{"compound": "MoF6 adsorbed on Mo(110)-(2×1)-O with 0.5 ML O in threefold hollows", "system": "coverage 0.89 per nm², reacted: split into MoF4 (on Mo and O) and 2 × F (on Mo), 2 Mo-F bonds opened", "method": "rev-vdW-DF2", "remark": "not checked against measurements; other products may be lower", "energy of reactive adsorption from the gas phase, negative for exothermic adsorption [eV]": -2.43}
{"compound": "Si2N2O", "space_group": "Cmc21", "system": "B on Si's site next to P on Si's site, charge 0, atom: P with 1 O at 1.48 Å and 3 N at 1.68 Å, part of the defect", "method": "r2SCAN", "ground-state partial charge on phosphorus from Bader analysis [e]": 3.52}
{"compound": "amorphous In-Ga-Zn-O (In:Ga:Zn = 2:1:3)", "system": "Zn atom (bonded to 4 O at 1.90 to 2.08 Å) (the higher in coupling of 2 such), sample 1, generated by quenching, no defect introduced", "method": "LAK on r²SCAN geometries", "remark": "such values missed their lab check; a learned potential made the glass", "⁶⁷Zn quadrupole coupling constant (C_Q) [MHz]": 21.7}
{"compound": "a-Al2O3 (7.2 F/nm²)", "system": "C atom (in CH3; bonded to 3 H, and to Al of the surface) of reacted AlMe3 (split into C2H6Al (on F) and CH3 (on Al)), adsorbed at an areal density of 0.90/nm²", "method": "HSE06 ΔSCF on r²SCAN+rVV10 geometries", "remark": "its lab check passed, but had no case like this; one small patch, and a learned potential made the glass; the surface is metastable, as it has a lower form; other products may be lower", "C 1s binding energy (referenced to the vacuum level of the adsorbate-free surface, calibrated to one measured line) [eV]": 289.87}
{"compound": "otherwise clean Si(001)-2×1", "system": "reaction SnH2* → SnH* + H* (decomposition of an adsorbed fragment; the group's H moves to a surface Si atom that is bonded to its site) bridging neighbouring atoms of two dimers in one row (Si and Si), 2.36 nm² cell", "method": "rev-vdW-DF2//r²SCAN+rVV10", "remark": "not checked against measurements; a state with two lone dangling bonds may have a lower, spin-polarized form", "Δ_rE [eV]": -0.67}
{"compound": "the reaction Si2H6* → 2 SiH3* on Si-terminated C54-TiSi2(111) precovered with 3.7 N(CH3)2 per nm²", "system": "1.36 nm² cell", "method": "harmonic transition-state theory on optB88-vdW//rev-vdW-DF2", "remark": "the same calculation in rev-vdW-DF2 missed its lab check on clean surfaces' barriers; an adsorbed state may be short-lived; it may split as it lands; the layer rearranges into a higher form than its reference, and a lower one may exist", "log10(k_f/s⁻¹) at 200 °C": 1.5, "log10(k_f/s⁻¹) at 300 °C": 3.1, "log10(k_f/s⁻¹) at 400 °C": 4.2}
{"compound": "wurtzite AlN", "system": "boron-on-nitrogen substitution", "method": "r2SCAN", "remark": "the spin is unsure; this charge state isn't settled", "local magnetic moment on the B atom in charge state +3, within its PAW sphere [Bohr magnetons]": 0.26, "local magnetic moment on the B atom in charge state +1, within its PAW sphere [Bohr magnetons]": 0.94, "local magnetic moment on the B atom in charge state 0, within its PAW sphere [Bohr magnetons]": 0.62, "local magnetic moment on the B atom in charge state -1, within its PAW sphere [Bohr magnetons]": 0.31}
{"compound": "near-interface oxygen vacancy in a-HfO2/a-In3GaZn2O8", "system": "2.0 Å into the amorphous HfO2 from interface 1, total charge +2, reaction: H in the O vacancy + H on a nearby anion → the vacancy + H2", "method": "HSE06", "remark": "one path at one site in one model; not checked against measurements", "ΔE‡ (forward) [eV]": 0.51, "E_TS − E_FS [eV]": 0.26, "total-energy change from initial to final state [eV]": 0.26}
{"compound": "tetragonal (P42/nmc) ZrO2 with Cd on 6.25% of the cation sites and compensating vacancies on 3.12% of the O sites", "system": "stress-free, one quasi-random Zr30Cd2O62 cell", "method": "HSE06", "remark": "the same calculation in r2SCAN+rVV10 missed its lab check; the tetragonal cell is distorted, and is tetragonal only on average", "average clamped static dielectric constant": 39.1, "lowest principal clamped static permittivity ε^S": 23.9, "intermediate principal value of the clamped static dielectric tensor": 35.7, "highest principal static relative permittivity at constant strain": 57.7}
{"compound": "reaction Al3Ti(s) + Ti(CH3)Cl3(g) → TiAl2(s) + TiC(s) + 1/2 [AlCl3]2(g) + 3/2 H2(g)", "method": "RPBE//rev-vdW-DF2", "remark": "this method missed its lab check, putting depositions too far uphill", "electronic energy of reaction [eV]": -0.56, "reaction free energy at 200 °C with each gas at 1 bar [eV]": -1.11, "reaction free energy at 300 °C with each gas at 1 bar [eV]": -1.18, "reaction free energy at 400 °C with each gas at 1 bar [eV]": -1.24}
{"compound": "two-atom system of uncharged Ne and Ru in free space", "system": "lowest-energy electronic solution found", "method": "scalar-relativistic r²SCAN", "ΔE from the lowest to the next-lowest electronic configuration found at R = 2.2 Å [eV]": 0.14, "ΔE from the lowest to the next-lowest electronic configuration found at R = 2.4 Å [eV]": 0.10, "ΔE from the lowest to the next-lowest electronic configuration found at R = 2.6 Å [eV]": 0.07, "ΔE from the lowest to the next-lowest electronic configuration found at R = 2.8 Å [eV]": 0.04, "ΔE from the lowest to the next-lowest electronic configuration found at R = 3 Å [eV]": 0.03}
{"compound": "an adlayer of CH3C on Si-terminated Mo3Si(110)", "system": "1.35 nm² cell", "method": "r²SCAN+rVV10//rev-vdW-DF2", "remark": "not checked against measurements", "mean reaction energy per adsorbate for forming the adlayer from CH4(g) and H2(g), at 0.7 nm⁻² [eV]": 2.08, "mean reaction energy per adsorbate for forming the adlayer from CH4(g) and H2(g), at 3.0 nm⁻² [eV]": 2.06, "mean reaction energy per adsorbate for forming the adlayer from CH4(g) and H2(g), at 4.4 nm⁻² [eV]": 2.11, "mean reaction energy per adsorbate for forming the adlayer from CH4(g) and H2(g), at 5.9 nm⁻² [eV]": 2.16, "mean reaction energy per adsorbate for forming the adlayer from CH4(g) and H2(g), at 7.4 nm⁻² [eV]": 2.23, "mean reaction energy per adsorbate for forming the adlayer from CH4(g) and H2(g), at 8.9 nm⁻² [eV]": 2.38}